Simulation summary

* hcp Ru bicrystal boundary of symmetric tilt type, GB plane (10-18), tilt axis [1-210]: DFT (r2SCAN) nearest-neighbour Ru–Ru spacing (minimum) 2.52 angstrom